Computed values

formula	space group	theory	result
MnIrZnGa	F-43m	r2SCAN	interband ε_2 at 0.5 eV 26; interband ε_2 at 0.75 eV 19; interband ε_2 at 1 eV 14; interband ε_2 at 1.25 eV 12; interband ε_2 at 1.5 eV 12; interband ε_2 at 2 eV 12
Pd8AuSn6	R-3	r2SCAN	interband ε_2 at 0.5 eV 62; interband ε_2 at 0.75 eV 43; interband ε_2 at 1 eV 42; interband ε_2 at 1.25 eV 27; interband ε_2 at 1.5 eV 16; interband ε_2 at 2 eV 12
ZrPdAgAl	F-43m	r2SCAN	interband ε_2 at 3 eV 10; interband ε_2 at 5 eV 12
Y2MnGa6	Fm-3m	r2SCAN	interband ε_2 at 3 eV 21; interband ε_2 at 5 eV 9.9
SrAgGa2Al	I-4m2	r2SCAN	interband ε_2 at 3 eV 13; interband ε_2 at 5 eV 5.2
CaIn2Sb2	R-3m	r2SCAN+rVV10	interband ε_2 at 0.5 eV 0.02; interband ε_2 at 0.75 eV 0.30; interband ε_2 at 1 eV 1.6; interband ε_2 at 1.25 eV 2.4; interband ε_2 at 1.5 eV 4.6; interband ε_2 at 2 eV 9.9
Y2Th	R-3m	r2SCAN	interband ε_2 at 3 eV 11; interband ε_2 at 5 eV 3.5
Sr2Au3Zn2	Cmcm	r2SCAN	interband ε_2 at 3 eV 6.6; interband ε_2 at 5 eV 4.9
Nb2C	Pnnm	r2SCAN	interband ε_2 at 3 eV 17; interband ε_2 at 5 eV 12
Nb4SiSb2	I4/mcm	r2SCAN	interband ε_2 at 3 eV 17; interband ε_2 at 5 eV 12
La2Pd3AgGe4	P-4m2	r2SCAN	interband ε_2 at 0.5 eV 52; interband ε_2 at 0.75 eV 35; interband ε_2 at 1 eV 26; interband ε_2 at 1.25 eV 20; interband ε_2 at 1.5 eV 16; interband ε_2 at 2 eV 12
SrCaPt2Zn	Imm2	r2SCAN	interband ε_2 at 0.5 eV 25; interband ε_2 at 0.75 eV 24; interband ε_2 at 1 eV 25; interband ε_2 at 1.25 eV 14; interband ε_2 at 1.5 eV 11; interband ε_2 at 2 eV 9.6